Simulation summary

Crystal; System; Method; Remark; ¹⁷O quadrupolar coupling constant C_Q [MHz]
amorphous-phase InGaZnO4; "O atom (bonded to 1 Ga and 2 Zn; 2.76 Å from the defect) at interstitial H (charge +1; as a hydroxyl; nearest metals In at 2.6 Å, In at 2.7 Å, Ga at 3.0 Å, Ga at 3.0 Å and Zn at 3.4 Å)"; HSE06 on r2SCAN geometries; "such values missed their lab check; a learned potential made the glass"; 6.13